Computed values

1. Ba$_{4}$SbAsH$_{2}$ [No. 74]: HSE06 mass density 5.110 g/cm^3, avg. NN distance r$_{NN}$ 2.808 Å, lattice parameter along the a axis 7.154 Å, unit-cell parameter b 7.167 Å, lattice constant c 18.97 Å, mean nearest-neighbour (NN) distance of antimony for a coordination number of 14 3.726 Å
2. Li$_{2}$AlGaTe$_{4}$ [No. 82]: PBEsol mass density 4.377 g/cm^3, avg. NN distance r$_{NN}$ 2.651 Å, lattice parameter along the a axis 6.331 Å, lattice constant c 11.76 Å, mean nearest-neighbour (NN) distance of gallium for a coordination number of 4 2.625 Å, mean nearest-neighbour (NN) distance of aluminum for a coordination number of 4 2.623 Å
3. Ta$_{3}$IrRu$_{3}$Al [No. 107]: r2SCAN mass density 14.46 g/cm^3, avg. NN distance r$_{NN}$ 2.674 Å, lattice parameter along the a axis 4.295 Å, lattice constant c 26.52 Å, mean nearest-neighbour (NN) distance of ruthenium for a coordination number of 13 2.843 Å, mean nearest-neighbour (NN) distance of iridium for a coordination number of 13 2.857 Å
4. La$_{4}$Ir$_{4}$Zn$_{3}$Pd [No. 10]: r2SCAN mass density 11.73 g/cm^3, avg. NN distance r$_{NN}$ 2.774 Å, lattice parameter along the a axis 5.155 Å, unit-cell parameter b 5.759 Å, lattice constant c 7.771 Å, conventional unit cell angle β 92.73 degrees
5. Hf$_{2}$Ni$_{2}$SiGe$_{3}$ [No. 6]: PBEsol mass density 9.858 g/cm^3, avg. NN distance r$_{NN}$ 2.388 Å, mean nearest-neighbour (NN) distance of silicon for a coordination number of 3 2.293 Å, mean nearest-neighbour (NN) distance of germanium for a coordination number of 3 2.350 Å
6. Mn$_{2}$Co$_{4}$PdPtNi$_{8}$ [No. 121]: PBEsol mass density 10.35 g/cm^3, avg. NN distance r$_{NN}$ 2.483 Å, lattice parameter along the a axis 5.018 Å, lattice constant c 14.22 Å, mean nearest-neighbour (NN) distance of palladium for a coordination number of 12 2.532 Å, mean nearest-neighbour (NN) distance of platinum for a coordination number of 12 2.532 Å
7. Mg$_{3}$Mn$_{2}$SnBr$_{18}$ [No. 2]: r2SCAN mass density 4.434 g/cm^3, avg. NN distance r$_{NN}$ 2.544 Å, lattice parameter along the a axis 6.992 Å, unit-cell parameter b 9.568 Å, lattice constant c 11.29 Å, mean nearest-neighbour (NN) distance of tin for a coordination number of 6 2.629 Å
8. ZrSeS [No. 74]: r2SCAN mass density 4.438 g/cm^3, avg. NN distance r$_{NN}$ 2.614 Å, lattice parameter along the a axis 7.462 Å, unit-cell parameter b 7.656 Å, lattice constant c 10.60 Å, mean nearest-neighbour (NN) distance of sulfur for a coordination number of 3 2.574 Å
9. YMoO$_{4}$ [No. 141]: r2SCAN mass density 4.824 g/cm^3, avg. NN distance r$_{NN}$ 1.904 Å, lattice parameter along the a axis 7.187 Å, lattice constant c 6.635 Å, mean nearest-neighbour (NN) distance of yttrium for a coordination number of 8 2.381 Å
10. ZnCd$_{4}$S$_{3}$Se$_{2}$ [No. 71]: r2SCAN mass density 6.195 g/cm^3, avg. NN distance r$_{NN}$ 2.679 Å, lattice parameter along the a axis 3.843 Å, unit-cell parameter b 5.517 Å, lattice constant c 19.45 Å, mean nearest-neighbour (NN) distance of cadmium for a coordination number of 6 2.771 Å
11. Cd5SeS2Te2 [Cm]: HSE06 mass density 5.347 g/cm^3, avg. NN distance r$_{NN}$ 2.629 Å, lattice parameter along the a axis 22.90 Å, unit-cell parameter b 4.386 Å, lattice constant c 6.166 Å, conventional unit cell angle β 105.6 degrees
12. K3P2RbZn [R3m, rhombohedral]: PBEsol mass density 2.279 g/cm^3, avg. NN distance r$_{NN}$ 2.845 Å, lattice parameter along the a axis 5.619 Å, lattice constant c 26.39 Å, mean nearest-neighbour (NN) distance of potassium for a coordination number of 9 3.583 Å, mean nearest-neighbour (NN) distance of rubidium for a coordination number of 9 3.649 Å